Computed values

compound, symmetry, system, theory, remark, result, lab value
Heusler AlAu₂Mn, -, "(110)-oriented surface, 9.0 Å film", PW91, -, total magnetic moment per atom 1.05 μ_B/atom, -
trigonal FeMn₂SSe₂, "P3m1, trigonal", "neutral Se vacancy defect (Vac_Se) (next to 3 Fe and 3 Mn), 24-atom cell, from the pure elements", WC, doubtful: it includes the strain energy of another functional's geometry, E_f 2.14 eV, -
rhombohedral TaHfSi₂, "R3̄m, rhombohedral", "(112̄0)-oriented surface, 3.7 Å film", GGA-PBEsol, -, theoretical electronic band gap 0.00 eV, -
Ga4AlAs5, Cm, "(11-20) surface, 6.0 Å film", HSE06@PBE, -, theoretical min. direct gap 1.166 eV, "Al0.2Ga0.8As (alloy, F-43m): band gap = 1.7 eV (film, host layers of quantum well solar cell)"